First-principles data

Within r2SCAN+rVV10, Sr4AsS2 (space group Cmcm) is found to have an electron occupation of the 4s subshell per arsenic atom of 1.8, an occupied As 4s band center relative to the valence band maximum of -9.98 eV, an electron occupation of the 4p subshell per arsenic atom of 4.9, an occupied As 4p band center relative to the valence band maximum of -1.93 eV, an electron occupation of the 3p subshell per sulfur atom of 5.4 and an occupied S 3p band center relative to the valence band maximum of -3.87 eV.
Within r2SCAN, CoFeCr4S8 (space group F-43m) is found to have an electron occupation of the 3p subshell per sulfur atom of 4.8 and an occupied S 3p band center relative to the valence band maximum of -3.82 eV.